Simulation summary

crystal  space group  theory  remark  E<sub>mix</sub> (ref. CdO and MgO, both Fm-3m) [meV atom⁻¹]
ordered Mg<sub>0.25</sub>Cd<sub>0.75</sub>O  Pm-3m  DFT-r2SCAN  doubtful: the cell and its end members may not have kept one structure  106.4